First-principles data

[r2SCAN+rVV10] bare ruthenium(0001), reaction Hf(NMe2)4 → C8H23HfN4* + H* (by C-H scission; Hf(NMe2)4 = tetrakis(dimethylamido)hafnium) at a full inhibitor layer of 1,3-diisopropylimidazol-2-ylidene (bound by IiPr → C9H15N2* + ½ H2; 1.9 per nm²), 1.57 nm² surface unit cell: TS bond length of the reacting C–H pair = 1.95 angstrom, TS bond length of the reacting H–Ru pair = 1.78 angstrom, TS bond length of the reacting C–Ru pair = 3.69 angstrom
[r2SCAN+rVV10] bare tungsten(110), reaction Hf(NMe2)4 → C8H23HfN4* + H* (by C-H scission; Hf(NMe2)4 = tetrakis(dimethylamido)hafnium) at a full inhibitor layer of (dimethylamino)dimethyl(3,3,3-trifluoropropyl)silane (bound by SiMe2(C2H4CF3)(NMe2) → SiC6H13NF3* + CH3*; 1.3 per nm²), 1.48 nm² surface unit cell (remark: an unconfirmed saddle; the inhibitors move aside, over an unknown barrier): TS bond length of the reacting C–H pair = 1.71 angstrom, TS bond length of the reacting H–W pair = 1.90 angstrom, TS bond length of the reacting C–W pair = 3.04 angstrom
[r2SCAN+rVV10] bare copper(111), reaction HfCp(NMe2)3 → C11H22HfN3* + H* (by C-H scission; HfCp(NMe2)3 = (cyclopentadienyl)tris(dimethylamido)hafnium) at a full inhibitor layer of thiophene (bound by thiophene → C4H3S* + ½ H2; 4.7 per nm²), less one molecule per cell,, 1.48 nm² surface unit cell: TS bond length of the reacting C–H pair = 1.83 angstrom, TS bond length of the reacting H–Cu pair = 1.77 angstrom, TS bond length of the reacting C–Cu pair = 3.03 angstrom